## NiAs-type nickel(II) sulfide, +2% strain along [1-100], no Poisson relaxation
DFT (PBEsol) results
minimum optical phonon frequency ω_min at the Γ point (imaginary modes negative): 69.28 cm-1

## Zn2CaO3 [C2]
rigid-ion Morse (force field) results
minimum optical phonon frequency ω_min at the Γ point (imaginary modes negative): 101.6 cm-1

## InScN2 [R-3m]
DFT (PBE) results
minimum optical phonon frequency ω_min at the Γ point (imaginary modes negative): 98.94 cm-1

## graphite (carbon) [P6_3/mmc]
r2SCAN+rVV10 results
remark: doubtful
minimum optical phonon frequency ω_min at the Γ point (imaginary modes negative): 40.43 cm-1

## iron selenide, sheet, biaxial in-plane strain ε = -1.6%
PET-OMat-S (machine-learned potential) results
minimum optical phonon frequency ω_min at the Γ point (imaginary modes negative): 136.4 cm-1

## In3GaN3As [P3m1], +1% biaxial strain in the (11-20) plane
SevenNet-0 (machine-learned potential) results
remark: doubtful: it relaxed to a cell whose proportions differ from the given one's by over 8%
minimum optical phonon frequency ω_min at the Γ point (imaginary modes negative): 31.44 cm-1

## InSe, sheet
DFT (PBE) results
minimum optical phonon frequency ω_min at the Γ point (imaginary modes negative): 32.72 cm-1

## SbAl2PAs2 [Cm]
DFT (PBE) results
minimum optical phonon frequency ω_min at the Γ point (imaginary modes negative): 74.72 cm-1

## ZrAl2CaO6 [P4/mmm]
DFT (PBE) results
minimum optical phonon frequency ω_min at the Γ point (imaginary modes negative): -241.2 cm-1

## GaW3C [Pm-3m]
SevenNet-l3i5 (machine-learned potential) results
minimum optical phonon frequency ω_min at the Γ point (imaginary modes negative): -55.94 cm-1

## InAsO4 [Cmcm]
DFT (PBE) results
minimum optical phonon frequency ω_min at the Γ point (imaginary modes negative): 71.18 cm-1

## GeSi7 [P-43m], -3.6% biaxial strain in the (001) plane, other dimensions held
PET-MAD-S 1.6 (machine-learned potential) results
minimum optical phonon frequency ω_min at the Γ point (imaginary modes negative): 123.5 cm-1